First-principles data

Within DLPNO-CCSD(T)/CBS//B3LYP-D4 plus ωB97M-V/SMD solvation, HF + GeF<sub>2</sub>(SiH<sub>3</sub>)<sub>2</sub> → GeF<sub>3</sub>(SiH<sub>3</sub>) + SiH<sub>4</sub> (in water) (pure water as a continuum only, non-dissociated solutes at 1 mol/L) (remark: checked against only a few measurements; the continuum hydrates HF too weakly) is found to have a free energy of reaction ΔG<sub>r</sub> (T = 25 °C) of -50.5 kJ mol⁻¹.
the reaction HF + Sn(OH)<sub>3</sub>(OGa(OH)<sub>2</sub>(H<sub>2</sub>O)) → Ga(OH)<sub>3</sub>(H<sub>2</sub>O) + SnF(OH)<sub>3</sub> in aqueous solution (pure water as a continuum only, non-dissociated solutes at 1 mol/L) was studied in r2SCAN-D4/SMD//B3LYP-D4 (remark: checked against only a few measurements; the continuum hydrates HF too weakly), where its free energy of reaction ΔG<sub>r</sub> (T = 25 °C) equals -25.0 kJ mol⁻¹.
[SiH<sub>2</sub>(OH)(BH<sub>3</sub>)]⁻ + H<sub>2</sub>O → [BH<sub>4</sub>]⁻ + SiH<sub>2</sub>(OH)<sub>2</sub> (in water) (pure water as a continuum only, non-dissociated solutes at 1 mol/L) was studied in LC-ωPBE-D3(BJ)/SMD//B3LYP-D4 (remark: checked against only a few measurements), where its free energy of reaction ΔG<sub>r</sub> (T = 25 °C) equals -93.5 kJ mol⁻¹.
the reaction CH<sub>3</sub>COOH + Ti(OH)<sub>3</sub>(NHTi(OH)<sub>3</sub>) → Ti(OH)<sub>3</sub>(OC(O)(CH<sub>3</sub>)) + Ti(OH)<sub>3</sub>(NH<sub>2</sub>) in aqueous solution (pure water as a continuum only, non-dissociated solutes at 1 mol/L) was studied in LC-ωPBE-D3(BJ)/SMD//B3LYP-D4 (remark: checked against only a few measurements), where its free energy of reaction ΔG<sub>r</sub> (T = 25 °C) equals -64.7 kJ mol⁻¹.